First-principles data

Ir(111), with a quarter layer of O in fcc hollows (2×2), surface Ir atom (bonded to H and 9 Ir, and to Si of the adsorbate; 1.1 Å below the adsorbate-free surface's top heavy atom) beside reacted SiH4 (split into SiH2 (on Ir and O) and 2 × H (on Ir)), coverage 0.98 per nm²
functional: r2SCAN+rVV10
remark: other products may be lower
interatomic distance between bonded Ir and H atoms: 1.60 Å
shortest Ir-Ir bond distance: 2.72 Å
length of the longest iridium–iridium bond: 2.83 Å
bond length between surface Ir and adsorbate Si: 2.38 Å